Simulation summary

Within r2SCAN, a Si•(O₂Si) dangling bond near the Si(001)/SiO2 boundary in interface model 2 (0.9 Å into the amorphous SiO2 from interface 1, total charge 0, reaction: Si-H + H2S → Si-SH + H2) (remark: one path at one site in one model; only H's modes are counted; not checked against measurements) is found to have a ΔZPE of the forward barrier for H of -0.115 eV, a ZPE(TS) − ZPE(initial state), D isotope of -0.081 eV, a ZPE correction to the reverse activation energy (H) of -0.084 eV, a change in reverse barrier height due to zero-point energy, D case of -0.059 eV, a ZPE correction to the reaction energy (H) of -0.031 eV and a zero-point energy correction to the reaction energy, with deuterium of -0.022 eV.